At the rSCAN level, the Mn(Li) defect (site 1 of 2) in beta-lithium phosphate (x_Mn = 16.7%) (remark: doubtful: the cells may differ in a second way, such as a distortion that only some of them made, so their differences needn't come from the stated change) shows a highest spin magnetic moment among all atomic sites of 3.747 μ_B. According to HSE06@PBE, trigonal WMoS3Se (#156) has a theoretical widest DOS gap near the Fermi level E_F of 1.204 eV and a theoretical occupied-unoccupied gap of 1.204 eV.